Computed values

| compound | space group | theory | result |
|---|---|---|---|
| Au2Cu2Mg2ScZr | P-4m2 | vdW-DF3-opt2 | heat of formation -0.46 eV atom⁻¹ |
| TiRh2Al | P4/mmm | HSE | lowest optical-branch frequency at the BZ center (negative for an imaginary mode) 137.2 cm-1 |